DFT results

Q: What does DFT-PBEsol give for P on the O site (PO) (next to 2 Ti) in tetragonal Ba2NbTiO6 (space group P4/mmm, #123) (1/24 substitution)?
A: The substitution energy is 6.24 eV.

Q: What does DFT (LDA) give for a (110)-oriented surface of D03 Fe3Ga (4.0 Å thick film)?
A: The work function is 4.67 eV.

Task: estimate the PBE+D3(BJ) result for a neutral vacancy on the Te sublattice (VTe) (next to 3 Bi and 3 Sb) in triclinic BiSbTe3 (space group P-1, #2) (30 atoms per supercell).
Answer: mean outward shift of the defect site's first shell of neighbours -0.125 Å and largest shift of a host atom 0.511 Å

Q: What does CHGNet 0.3.0+D3(BJ) (machine-learned potential) give for orthorhombic ordered Mg0.5Zn0.5O (space group Pmn21, #31)?
A: The volume is 12.0 Å³ per atom.

Q: What does DFT-PBEsol give for the neutral C self-interstitial (C_{i}) in 2H-silicon carbide (space group P63mc, #186) (carbon-rich, 36 atoms/cell)?
A: The defect formation energy is 6.62 eV.

Task: estimate the DFT-PBE result for a (111)-oriented surface of antifluorite magnesium germanide (space group Fm-3m, #225) (7.4 Å thick film).
Answer: ionization potential 3.39 eV

Q: What does r2SCAN+SOC give for Cd on the Sc site (CdSc) in orthorhombic Sc2GaN3 (space group Cmc21, #36) (1/12 substitution)?
A: The theoretical widest gap near the Fermi level is 1.824 eV and the theoretical gap between filled and empty levels is 0.000 eV.

Task: estimate the revPBE+D3(BJ) result for a sheet of 6H-CdI2 (space group P-3m1) (2 layers).
Answer: ionization potential 6.26 eV

Q: What does DFT (LDA) give for a (110)-oriented surface of rock-salt strontium selenide (11.0 Å thick film)?
A: The theoretical smallest direct gap is 1.516 eV.
Measurements on bulk SrSe (NaCl type, Fm-3m) find a smallest direct gap of 4.47 eV (single crystal, 2 K, direct gap at X point).

Task: estimate the revPBE result for Cd on the Cu site (CdCu) in trigonal Cu2ScGaO4 (space group P-3m1, #164) (with 12.5% cadmium) (remark: doubtful).
Answer: net spin moment of the cell 0.000 μB and largest spin moment on one atom 0.000 μB

Task: estimate the PBE+D3(BJ) result for monoclinic ZrSnS2Se2 (space group Pm, #6).
Answer: mean spacing of the layers 5.920 Å

Q: What does DFT-PBEsol give for the (11-20) surface of InScO3 (space group R3c) (8.1 Å film)?
A: The ionization potential is 6.62 eV.

Q: What does DFT-PBE give for substitutional Co (CoFe) in tetragonal iron (space group I4/mmm, #139) (1/32 substitution)?
A: The lattice constant a is 2.424 Å, the lattice constant c is 3.665 Å, the mean distance from the doped site to its 12 nearest neighbours is 2.482 Å and the change in volume per atom is -0.154 %.

Q: What does BLYP give for a neutral Pd vacancy (site 1 of 3) in Y3Pd4 (space group R-3) (28-atom cell, Pd-rich) (remark: doubtful: it includes the strain energy of another functional's geometry)?
A: The defect formation energy is 1.41 eV.

Q: What does DFT-PBE give for monoclinic SiC3O8 (space group C2, #5) (remark: doubtful: it includes the strain energy of another functional's geometry)?
A: The energy of mixing from SiO2 and CO2 in the P41212 structure is 32.85 meV/atom.

Q: What does DFT (r2SCAN) give for a (10-10)-oriented surface of rhombohedral Hf2CO (space group R-3m, #166) (5.6 Å thick film) (remark: doubtful: it includes the strain energy of another functional's geometry)?
A: The surface energy is 2.61 J/m².

Q: What does DFT-PBEsol give for Au on the Cd site (AuCd) (site 4 of 4) in trigonal ordered CdS0.75Se0.25 (space group P3m1, #156) (with 25% gold) (remark: doubtful)?
A: The net spin moment of the cell is 0.051 μB and the largest spin moment on one atom is 0.018 μB.

Task: estimate the DFT-PBE result for a (100)-oriented surface of orthorhombic Hf2Mo2CN (space group Cmmm, #65) (10.4 Å thick film).
Answer: work function 3.71 eV

Q: What does DFT-PBE give for a thin (100)-oriented layer of AgIn (~7 Å thick, indexed on the ordered crystal's axes, outermost In replaced by Al)?
A: The mean distance to the nearest neighbour is 2.857 Å, the height between the outermost atoms is 4.634 Å and the distance from a replaced site to the nearest atom of the rest of the film is 2.833 Å.

Task: estimate the PET-MAD-S 1.6 (machine-learned potential) result for a (11-20)-oriented surface of rhombohedral ordered Hg0.8Zn0.2S (space group R3m, #160) (6.2 Å thick film).
Answer: surface energy 0.30 J/m²

Task: estimate the hybrid DFT (HSE06) result for trigonal Sc3InAl2N6 (space group P3m1, #156).
Answer: theoretical widest gap near the Fermi level 1.638 eV and theoretical gap between filled and empty levels 1.638 eV

Q: What does vdW-DF-C09 give for substitutional O (OP) in a sheet of phosphorus (in-plane ε_xx = ε_yy = +0.8%, 1/32 substitution) (remark: doubtful: it includes the strain energy of another functional's geometry)?
A: The substitution energy is -0.43 eV.

Q: What does PET-OMat-S (machine-learned potential) give for the (0001) surface of TaMo4 (space group R-3m) (13.7 Å film)?
A: The surface energy is 2.86 J/m².

Q: What does r2SCAN+D4 give for a two-dimensional structure of brucite MgH2O2 (1-layer-thick film)?
A: The theoretical band gap is 4.08 eV.

Task: estimate the hybrid DFT (HSE06) result for a two-dimensional structure of monoclinic BiSb3SeTe5 (space group Cm, #8) (2-layer stack).
Answer: electron affinity 4.28 eV

Task: estimate the DFT-PBE result for a two-dimensional structure of orthorhombic Ta2Se5 (space group Pmmn, #59) (1-layer-thick film) (remark: doubtful: it includes the strain energy of another functional's geometry).
Answer: energy of formation -0.46 eV per atom

Q: What does DFT-PBEsol give for Ge on the In site (GeIn) in tetragonal indium bismuthide (space group P4/nmm, #129) (with 6.25% germanium)?
A: The lattice constant a is 4.909 Å, the lattice constant c is 4.822 Å, the mean distance from the doped site to its 12 nearest neighbours is 3.422 Å and the change in volume per atom is -0.322 %.

Q: What does MACE-MPA-0 (machine-learned potential) give for Ag on the Pt site (AgPt) in orthorhombic RuIrPtNiAl4 (space group Pmmm, #47) (1/4 substitution)?
A: The substitution energy is 1.90 eV.

Task: estimate the MACE-MPA-0 (machine-learned potential) result for InGaNSb (space group P3m1).
Answer: energy of formation 0.07 eV per atom

Q: What does DFT (LDA) give for a two-dimensional structure of monoclinic InGaSeTe (space group Cm, #8) (1-layer-thick film)?
A: The theoretical smallest direct gap is 1.190 eV.

Q: What does DFT-PBEsol give for the neutral Ga self-interstitial (Ga_{i}) in niobium gallium carbide MAX phase (32 atoms per supercell)?
A: The largest shift of a host atom is 0.886 Å.

Q: What does DFT-PBE give for Ni on the Fe site (NiFe) in monoclinic Fe2TeSO8F2 (space group C2, #5) (1/4 substitution)?
A: The net spin moment of the cell is 4 μB and the largest spin moment on one atom is 4.105 μB.